Within harmonic transition-state theory on optB88-vdW//rev-vdW-DF2, (CH3)2NNH2(a) → CH3N(CH2)NH2(a) + H(a) on Ru(0001) precovered with 1.3 hexafluoroacetylacetonato ligands/nm² (1.59 nm² cell, hfac: hexafluoroacetylacetonate) (remark: the same calculation in rev-vdW-DF2 missed its lab check on clean surfaces' barriers; any barrier to entering the layer is left out; may be too fast, as any rise to the separated fragments isn't counted) is found to have a log₁₀ of the reaction probability per gas-surface collision at 300 °C, without blocking by the layer of 0.0.
Within harmonic transition-state theory on RPBE//rev-vdW-DF2, the reaction CoCp(CO)2* → Co(CO)2* + (Cp)* on Si-terminated CoSi2(111) precovered with 5.4 CH3 per nm² (1.49 nm² cell) (remark: the surface itself rearranges; may be too fast, as any rise to the separated fragments isn't counted; DFT didn't follow the whole path) is found to have a log₁₀ of the reaction probability per gas-surface collision at 300 °C, without blocking by the layer of -14.6.
Within harmonic transition-state theory on rev-vdW-DF2, the reaction MoHCp(CO)3* → MoHCp(CO)2* + CO* on Mo(110) precovered with 1.7 (Cp) per nm² (1.75 nm² cell) (remark: this method missed its lab check on clean surfaces' barriers; an earlier saddle may be higher; may be too fast, as any rise to the separated fragments isn't counted) is found to have a log₁₀ of the reaction probability per gas-surface collision at 300 °C, without blocking by the layer of 0.0.
the reaction CH3CH2OH* → CH2CH2OH* + H* on Rh(111) precovered with 3.0 PF3 per nm² (1.01 nm² cell) was studied in harmonic transition-state theory on r2SCAN+rVV10//rev-vdW-DF2 (remark: the same calculation in rev-vdW-DF2 missed its lab check on clean surfaces' barriers; any barrier to entering the layer is left out; the slab's lower magnetic state isn't used), where its log₁₀ of the reaction probability per gas-surface collision at 300 °C, without blocking by the layer equals -0.2.
Within harmonic transition-state theory on r2SCAN+rVV10//rev-vdW-DF2, the reaction Ni(CH2CHCH2)(Cp)* → Ni(CH2CHCH2)* + (Cp)* on Ni-terminated δ-Ni2Si(100) (axes b < a < c) precovered with 5.7 CH3 per nm² (1.05 nm² cell) (remark: the same calculation in rev-vdW-DF2 missed its lab check on clean surfaces' barriers; the layer rearranges into a higher form than its reference, and a lower one may exist; any barrier to entering the layer is left out; no saddle, and the path may rise further; may be too fast, as any rise to the separated fragments isn't counted) is found to have a log₁₀ of the reaction probability per gas-surface collision at 300 °C, without blocking by the layer of -6.0.
the reaction N2H4* → 2 NH2* on Ir(211) precovered with 1.6 (EtCp) per nm² (1.82 nm² cell) was studied in harmonic transition-state theory on RPBE//rev-vdW-DF2 (remark: any barrier to entering the layer is left out), where its log₁₀ of the reaction probability per gas-surface collision at 300 °C, without blocking by the layer equals 0.0.
the reaction Cu(P(CH3)3)(Cp)* → Cu(P(CH3)3)* + (Cp)* on Al-terminated θ-CuAl2(001) precovered with 3.3 (Cp) per nm² (1.83 nm² cell) was studied in harmonic transition-state theory on r2SCAN+rVV10//rev-vdW-DF2 (remark: the same calculation in rev-vdW-DF2 missed its lab check on clean surfaces' barriers; the barrier may be far too high, as the path may not begin at the reactant's lowest pose; the surface itself rearranges; the layer rearranges into a higher form than its reference, and a lower one may exist; the search may have missed a lower arrangement of the layer; any barrier to entering the layer is left out; may be too fast, as any rise to the separated fragments isn't counted), where its log₁₀ of the reaction probability per gas-surface collision at 300 °C, without blocking by the layer equals -3.5.
the surface reaction SiH3Cl* → SiH2Cl* + H* on the silicon-terminated (111) face of C54-phase TiSi2 at an initial CH3 coverage of 10.3 per nm² (1.36 nm² cell) was studied in harmonic transition-state theory on r2SCAN+rVV10//rev-vdW-DF2 (remark: the same calculation in rev-vdW-DF2 missed its lab check on clean surfaces' barriers; the layer has a lower arrangement that the search missed; the surface itself rearranges; counts from the reactant's rearranged layer; the top may be too high, as its layer is in a higher form than the reactant's; may include a further rebuilding of the surface; the barrier may be too low, as DFT didn't follow the whole path), where its log₁₀ of the reaction probability per gas-surface collision at 300 °C, without blocking by the layer equals -19.1.